DFT results

Within r²SCAN, Al2SnI2Br4 (P1) (remark: doubtful: it includes the strain energy of another functional's geometry) is found to have a mixing energy relative to Al2SnI6 and Al2SnBr6 in the R3 structure of -1.344 meV per atom.